{"compound": "MoRu", "space_group": "P-6m2", "method": "PET-OMat-S (machine-learned potential)", "min. optical phonon freq. at Γ (imag. as negative) [cm^-1]": 120.9}
{"compound": "WSeTe", "space_group": "P6̄m2, hexagonal", "method": "rev-vdW-DF2", "computed VBM–CBM gap [eV]": 0.6}
{"compound": "NbCoAl", "space_group": "Amm2, orthorhombic", "system": "+1% uniaxial strain along [010], other dimensions held", "method": "DFT (PBE)", "computed VBM–CBM gap [eV]": 0.0}
{"compound": "HfWO₄", "space_group": "Pc, monoclinic", "system": "+1.2% shear strain between [001] and [010]", "method": "DFT (PBEsol)", "computed VBM–CBM gap [eV]": 0.0}